Calculated properties

Calculations on Al on W's site (0.6 Å outside the electrode's outer plane that the polarization points towards; nearest its centre are Al at 0.0 Å, O at 1.8 Å and O at 1.8 Å) in a stack of orthorhombic Hf₀.₅Zr₀.₅O₂ capacitor with W(001) electrodes and 6.0 excess oxygen atoms per nm² with PBEsol on r²SCAN geometries (remark: atoms' shifts narrowly missed their lab check; one small model of the interface; the stack has a lower, rebuilt form) yield a defect-induced ΔE_B(O 1s) (initial state, one atom 1.8 Å from the defect center, lower of 2 distinct values there) of -0.59 eV, an initial-state ΔBE(O 1s) due to the defect (single atom, higher ΔBE of 2 site types 1.8 Å from defect center) of -0.41 eV, an initial-state O 1s binding energy shift due to the defect, for a single atom 1.9 Å from the defect centre of 0.32 eV, an initial-state W 4f binding energy shift due to the defect, for a single atom 2.7 Å from the defect centre of -0.01 eV, a defect-induced ΔE_B(W 4f) (initial state, one atom 2.9 Å from the defect center, lower of 2 distinct values there) of 0.02 eV and an initial-state ΔBE(W 4f) due to the defect (single atom, higher ΔBE of 2 site types 2.9 Å from defect center) of 0.08 eV.

Calculations on free-standing WSi₂N₄ monolayer with an Au adatom with r²SCAN+rVV10 yield a ground-state charge for electron chemical potential at midgap of -1 e.